Computed values

Compound & Space group & Theory & Formation energy [eV/atom] \\
\hline
RuEu$_{2}$LiO$_{6}$ & P2$_{1}$/c, #14 & r2SCAN meta-GGA & -2.38 \\